Computed values

Crystal; Space group; Case; Method; Remark; Mean electron effective mass [electron masses]
Na2TeCl4Br2; I4/mmm, no. 139; -; r²SCAN; -; 0.50
NaSrPbNbO6; F-43m, no. 216; -; mBJ; -; 0.30
HfZrO4; Pm; -; HSEsol; -; 1.09
Pb5ZnSe6; C2/m, no. 12; ε_[001] = +2%, uniaxial; vdW-DF2; doubtful; 0.19
RbMgAs; P4/nmm, no. 129; cell parameters taken from RbMgSb; r²SCAN; -; 0.15
C2HgN2; I-42d; +3% shear strain between [110] and [001]; optB88-vdW; -; 1.37
ferroelectric LiTaO3; R3c; -; LAK; -; 1.05
ZnSeO4; I41/a; -; vdW-DF3-opt2; -; 0.35
rubidium lead iodide (RbPbI3); R-3c, no. 167; -; HSE; doubtful: the result may have an error that comes from the set-up or the analysis; 0.28
Be2Zn3S5; R3m; -; MN12-SX; -; 0.42
In2Al3P4Sb; Imm2; -; MS1; doubtful; 0.36
SrCaS2O8; R-3; +1.6% uniaxial strain along [0001], other dimensions held; GGA-PBEsol; -; 0.49